First-principles data

| crystal | system | functional | work function φ [eV] |
|---|---|---|---|
| TaS2 | 2D sheet | PBEsol | 6.0 |